DFT results

| Crystal | Case | Functional | Remark | Result |
|---|---|---|---|---|
| InGaZnO$_4$:Hf (R3m, 25% substitution on the Zn site, [Hf] = 3.1×10²¹ cm⁻³) | crystal with Ga and Zn in separate layers, periodic array of neutral dopants, at the undoped r2SCAN lattice, no spin-orbit coupling | HSE06 on r2SCAN geometries | not checked against measurements | conduction-band shift ΔE$_c$ relative to the undoped crystal, aligned at the host cores -0.595 eV; Bloch spectral weight of the CB edge 98 %; Hf character of the CBM 2.1 % |
| 4H-SiC (P63mc) with B on 1.56% of the C sites (7.6×10²⁰ cm⁻³) | periodic array of neutral dopants, site beside 4 Si (quasi-cubic), at the undoped r2SCAN lattice, site symmetry 3m, no spin-orbit coupling | r2SCAN meta-GGA | not checked against measurements; another form is close in energy, and other methods may prefer it; its carriers are neither clearly free nor bound | conduction-band shift ΔE$_c$ relative to the undoped crystal, aligned at the host cores 0.049 eV; Bloch spectral weight of the CB edge 99 %; B character of the CBM 0.5 %; CBM spin splitting (minority − majority) 0.001 eV |
| Ge-substituted GaN (P63mc, N-site dopant fraction 6.25%, dopant concentration 2.7×10²¹ cm⁻³) | periodic array of neutral dopants, at the undoped r2SCAN lattice, no spin-orbit coupling | HSE06 on r2SCAN geometries | not checked against measurements | conduction-band shift ΔE$_c$ relative to the undoped crystal, aligned at the host cores 0.045 eV; Bloch spectral weight of the CB edge 82 %; Ge character of the CBM 1.0 %; CBM spin splitting (minority − majority) 0.024 eV |
| 3C-SiC (F-43m) with In on 6.25% of the Si sites (3.0×10²¹ cm⁻³) | periodic array of neutral dopants, at the undoped r2SCAN lattice, no spin-orbit coupling | LAK on r2SCAN geometries | not checked against measurements; its carriers are neither clearly free nor bound | conduction-band shift ΔE$_c$ relative to the undoped crystal, aligned at the host cores 0.181 eV; Bloch spectral weight of the CB edge 93 %; In character of the CBM 6.4 % |
| boron-doped 3C-SiC (F-43m) with [B_C] = 4.5×10²⁰ cm⁻³ (0.926% of that sublattice) | periodic array of neutral dopants, at the undoped r2SCAN lattice, no spin-orbit coupling | TASK on r2SCAN geometries | not checked against measurements; its carriers are neither clearly free nor bound | conduction-band shift ΔE$_c$ relative to the undoped crystal, aligned at the host cores 0.021 eV; Bloch spectral weight of the CB edge 100 %; B character of the CBM 0.3 %; CBM spin splitting (minority − majority) 0.001 eV |
| 2H-WSe2 (P63/mmc) with N on 6.25% of the Se sites (2.0×10²¹ cm⁻³) | bulk layered crystal, periodic array of neutral dopants, at the undoped r2SCAN+rVV10 lattice, no spin-orbit coupling | TASK on r2SCAN+rVV10 geometries | not checked against measurements; its carriers are neither clearly free nor bound | conduction-band shift ΔE$_c$ relative to the undoped crystal, aligned at the host cores 0.150 eV; Bloch spectral weight of the CB edge 82 %; N character of the CBM 0.5 % |
| 1.85 at.% In-substituted Si (Fd-3m, impurity density 9.2×10²⁰ cm⁻³) | periodic array of neutral dopants, at the undoped r2SCAN lattice, no spin-orbit coupling | LAK on r2SCAN geometries | not checked against measurements; its carriers are neither clearly free nor bound | conduction-band shift ΔE$_c$ relative to the undoped crystal, aligned at the host cores 0.057 eV; Bloch spectral weight of the CB edge 97 %; In character of the CBM 1.9 % |
| nitrogen-doped 2H-MoSe$_2$ (P63/mmc) at a doping level of 5.0×10²⁰ atoms/cm³ (1.56% Se-site substitution) | bulk layered crystal, periodic array of neutral dopants, at the undoped r2SCAN+rVV10 lattice, no spin-orbit coupling | LAK on r2SCAN+rVV10 geometries | not checked against measurements; its carriers are neither clearly free nor bound | conduction-band shift ΔE$_c$ relative to the undoped crystal, aligned at the host cores 0.048 eV; Bloch spectral weight of the CB edge 93 %; N character of the CBM 0.2 %; CBM spin splitting (minority − majority) 0.018 eV |
| Sn-doped 4H-SiC (P6₃mc, 1.0×10²¹ cm⁻³, 2.08% of C sites substituted) | periodic array of neutral dopants, site beside 4 Si (hexagonal), at the undoped r2SCAN lattice, site symmetry 3m, no spin-orbit coupling | TASK on r2SCAN geometries | not checked against measurements; another form is close in energy, and other methods may prefer it | conduction-band shift ΔE$_c$ relative to the undoped crystal, aligned at the host cores -0.046 eV; Bloch spectral weight of the CB edge 95 %; Sn character of the CBM 3.2 % |
| antimony-doped 3C-SiC (F-43m) with [Sb_C] = 7.6×10²⁰ cm⁻³ (1.56% of that sublattice) | periodic array of neutral dopants, at the undoped r2SCAN lattice, no spin-orbit coupling | LAK on r2SCAN geometries | not checked against measurements | conduction-band shift ΔE$_c$ relative to the undoped crystal, aligned at the host cores -0.109 eV; Bloch spectral weight of the CB edge 98 %; Sb character of the CBM 2.6 % |
| InGaZnO4 (R3m) with Ti on 25% of the Zn sites (3.1×10²¹ cm⁻³) | crystal with Ga and Zn in separate layers, periodic array of neutral dopants, at the undoped r2SCAN lattice, no spin-orbit coupling | TASK on r2SCAN geometries | not checked against measurements; dopant states pin the Fermi level, so the carrier count is an estimate | conduction-band shift ΔE$_c$ relative to the undoped crystal, aligned at the host cores -0.036 eV; Bloch spectral weight of the CB edge 97 %; Ti character of the CBM 1.0 %; CBM spin splitting (minority − majority) 0.082 eV |
| S-substituted β-Ga$_2$O$_3$ (C2/m, S on O sites, S/(S+O) = 5.56 at.%, 3.2×10²¹ cm⁻³) | periodic array of neutral dopants, site beside 3 Ga (1 of them tetrahedral), at the undoped r2SCAN lattice, no spin-orbit coupling | r2SCAN meta-GGA | not checked against measurements | conduction-band shift ΔE$_c$ relative to the undoped crystal, aligned at the host cores 0.262 eV; Bloch spectral weight of the CB edge 94 %; S character of the CBM 2.8 % |